Computed values

Cl occupying Si sites at a symmetric tilt boundary in C11b MoSi2 (boundary plane (112), tilt axis [1-10]), boundary loaded with 1.22 solute atoms per nm² | r²SCAN (remark: not checked against measurements) | lowest segregation energy relative to the same kind of site in bulk MoSi2 (negative if bound): -1.31 eV